Ga2AlAsSb2 [Imm2] was studied in PET-MAD-S 1.6 (machine-learned potential), where its shear modulus (Hill average) equals 33.28 GPa, its Young's modulus (Hill average) equals 83.16 GPa, its Poisson's ratio (Hill average) equals 0.249, its Vickers hardness (empirical estimate) equals 5.026 GPa, its longitudinal speed of sound in a polycrystal equals 4.469 km/s and its transverse speed of sound in a polycrystal equals 2.583 km/s. Within PET-OMat-S (machine-learned potential), ordered Ta0.25Nb0.75N [Pm] is found to have a shear modulus (Hill average) of 51.13 GPa and a Young's modulus (Hill average) of 141.9 GPa. SiGe [P63mc] (on the lattice of SiSn) was studied in DFT-LDA (remark: doubtful), where its shear modulus (Hill average) equals 40.21 GPa, its Young's modulus (Hill average) equals 76.75 GPa, its elastic constant C11 equals 81.58 GPa, its elastic constant C12 equals -3.68 GPa, its elastic constant C13 equals -8.23 GPa and its elastic constant C33 equals 88.17 GPa. Within PET-OMat-S (machine-learned potential), Li2VTe2 [P-4m2] is found to have a shear modulus (Hill average) of 8.93 GPa, a Young's modulus (Hill average) of 23.88 GPa, an elastic constant C11 of 40.43 GPa, an elastic constant C12 of 18.91 GPa, an elastic constant C13 of 16.91 GPa and an elastic constant C33 of 33.82 GPa.